Calculated properties

Within r2SCAN, NaMgCl$_{3}$ (No. 148) is found to have a shear modulus of elasticity of 15.0 GPa, a Young modulus of 38.8 GPa, a Poisson's ratio of 0.29, a volumetric mass density of 2.24 g/cm3, a bulk modulus B of 31.3 GPa and a universal elastic anisotropy index of 0.24.